Simulation summary

Cd$_2$Zr$_2$P$_3$Cl$_3$ (C2/m), +3% [001] uniaxial strain
functional: PBE+D3(BJ)
average volume per atom: 22.5 A^3/atom